Calculated properties

r2SCAN predicts that the (101) surface of NaNi4As3 (P4/mmm) (no spin) has an electron work function of 4.5 eV.

r2SCAN+rVV10 gives tetragonal H1 La2 O1 Pb1 (P4/nmm) a ΔHf of -1.8 eV/atom.

r2SCAN gives monoclinic S3 Sr1 (Pc) a calculated band-gap energy of 1.5 eV.

r2SCAN predicts that a (211)-oriented surface of orthorhombic Nb1 Si1 (Pnma) has a γ_surf of 1.6 J/m².

r2SCAN gives a (100)-oriented surface of tetragonal B2 Fe2 Rh1 (P4/mbm) an electron work function of 4.7 eV.

r2SCAN predicts that a (001)-oriented surface of orthorhombic S3 Sr2 Zn1 (Pnma) has a γ_surf of 0.5 J/m².

r2SCAN gives wurtz-stannite Li2CdSnS4 a hole polaron level depth (ε_pol − E_VBM) of 0.77 eV and a self-trapped hole (STH) binding energy of 0.11 eV.

r2SCAN predicts that tetragonal B2 La3 N3 Ni2 (I4/mmm) has a D_calc of 7.06 g/cc, a ΔE vs. competing phases of 14 meV atom⁻¹, an atomization energy per atom of 5.93 eV/atom and a DOS at the Fermi level of 0.35 per eV per atom. As measured, B2 La3 N3 Ni2 (I4/mmm) has a density of 6.942 g/cm³ (tetragonal, calculated from X-ray cell).

r2SCAN+rVV10 gives Na3Ti2Si2O8(PO4) (Cc) a D_calc of 3.08 g/cc, a ΔE vs. competing phases of 32 meV atom⁻¹ and an atomization energy per atom of 5.91 eV/atom.

phonons alone in r2SCAN, at 300 K predicts that LiHf2Al5 (Pbam) has an electron λ_mfp (300 K, r2SCAN) of 18.3 nm.

HSE06 predicts that cubic ordered In0.875Al0.125P (F-43m) has a magnetization M of 0.0 μB per atom.

r2SCAN+rVV10 gives a (100)-oriented surface of monoclinic F2 Na1 Nb1 O2 (P21/c) a semi-local DFT electron affinity (EA) of 3.47 eV and a semi-local DFT ionization potential (IP) of 7.43 eV.

r2SCAN gives the point defect V_Th× in tetragonal In1 Pd2 Th2 (P4/mbm) (Th-rich) a formation enthalpy of 3.2 eV.

r2SCAN gives the (110) surface of LiSr8 (I4/mmm) an electron work function of 2.6 eV.

r2SCAN gives triclinic Cd16 Hg15 O16 Os1 Se16 (P1) (remark: the magnetic order is undecided) a magnetization M of 0.0 μB per atom.

r2SCAN predicts that orthorhombic Ca3 Hf2 O7 (Cmc21) has a D_calc of 6.13 g/cc, a ΔE vs. competing phases of 20 meV atom⁻¹ and an atomization energy per atom of 6.80 eV/atom.